Simulation summary

3C-SiC in F-43m, B on C's site next to B on C's site, 3C polytype, charge -1, spin 1/2, about C2v symmetry, nucleus: Si with 2 C at 1.88 Å and 2 B at 1.96 to 1.97 Å, 1.96 Å from the atom with the most spin; r2SCAN on HSE06 geometries (remark: the isotropic part lacks core polarization); isotropic ²⁹Si hyperfine parameter A<sub>iso</sub>: 11.6 MHz; ²⁹Si anisotropic HFCC A<sub>aniso</sub> (A∥ = A<sub>iso</sub> + 2A_aniso): -24.2 MHz